Simulation summary

formula & space group & case & theory & remark & a_iso(²⁷Al) [MHz] & ²⁷Al anisotropic hyperfine constant b (A∥ = a + 2b) [MHz] \\
\hline
wurtzite AlN & P63mc & N on Al's site, charge -2, spin 1, about Cs symmetry, nucleus: Al with 4 N at 1.81 to 1.96 Å, 2.41 Å from the atom with the most spin & PBEsol on HSE06 geometries & the isotropic part lacks core polarization & -0.47 & 1.69 \\
α-Al2O3 & #167 & vacant aluminum site, charge -1, spin 1, about C1 symmetry, nucleus: Al with 6 O at 1.84 to 1.99 Å, 1.87 Å from the atom with the most spin, mean of 2 alike & r2SCAN on HSE06 geometries & the isotropic part lacks core polarization & -9.50 & 0.51 \\
alpha-quartz SiO2 & P3221 & Al on Si's site next to C on Si's site, charge +1, spin 1, about C1 symmetry, nucleus: Al with 4 O at 1.68 to 1.81 Å, part of the defect, 3.56 Å from the atom with the most spin & HSE & the isotropic part lacks core polarization & -13.6 & -0.36 \\